Simulation summary

At the PET-MAD-S 1.6 (machine-learned potential) level, MgTi2Sn [P4/mmm, no. 123] shows an elastic constant C44 of 70.42 GPa and a Poisson's ratio (Hill average) of 0.250.

At the Stillinger-Weber (force field) level, Zn3S2Te [P63mc] shows an elastic constant C44 of 27.23 GPa, a Poisson's ratio (Hill average) of 0.344, a longitudinal speed of sound in a polycrystal of 5.748 km/s, a transverse speed of sound in a polycrystal of 2.806 km/s and an elastic Debye temperature of 330.6 K.

According to PBEsol, FrTlCl3 [Fm-3m, no. 225] has an elastic constant C44 of 3.90 GPa, a Poisson's ratio (Hill average) of 0.343, a longitudinal speed of sound in a polycrystal of 2.396 km/s, a transverse speed of sound in a polycrystal of 1.173 km/s and an elastic Debye temperature of 121.2 K.

At the PET-OMat-S (machine-learned potential) level, Nb2Mn3Ge [R-3m, no. 166] shows an elastic constant C44 of 82.64 GPa and a Poisson's ratio (Hill average) of 0.271.